| Crystal | System | Method | Remark | Result |
|---|---|---|---|---|
| Al-vacancy defect near the interface between Al2O3 and Al0.25Ga0.75N(0001) | 3.4 Å into the Al0.25Ga0.75N from interface 1, the Ga face, (0001), of Al0.25Ga0.75N against Al2O3, at a site bonded to 4 N | HSE06 | one site in one model | net spin moment (charge state -3) 0.00 μB; shortest distance across the vacancy, N-N (charge state -3) 3.50 Å |
| carbon on the silicon site near the interface of nitrided SiO2 on 4H-SiC(11-20) | 0.9 Å into the 4H-SiC from interface 1, at a site bonded to 1 C + 2 N + 1 O | HSE06 | one site in one model | net spin moment (charge state -2) 0.00 μB; length of the C atom's shortest bond, to N (charge state -2) 1.514 Å; intrinsic atomic orbital (IAO) charge of the C atom (charge state -2) -0.07 e |
| N-vacancy–2H complex near the interface of a SiO2 overlayer on the polar GaN faces | 1.3 Å into the GaN from interface 1, the Ga face, (0001), of GaN against SiO2 | HSE06 | one site in one model; the passivant doesn't stay bonded at the defect; the defect moves or rebonds away from this site; its depth differs with its charge | net spin moment (charge state +2) 1 μB; largest Hirshfeld spin of one atom, on Ga (charge state +2) 0.50 μB |
| interstitial H near the Si(001)/Al2O3 interface | 0.0 Å into the amorphous Al2O3 from interface 2, the lower (001) face of Si against Al2O3, bonded to 1 Si at charge +1, bonded to 1 Si at charge -1 | HSE06 | one site in one model | net spin moment (charge state -1) 0.00 μB; length of the H atom's shortest bond, to Si (charge state -1) 1.503 Å; intrinsic atomic orbital (IAO) charge of the H atom (charge state -1) -0.17 e |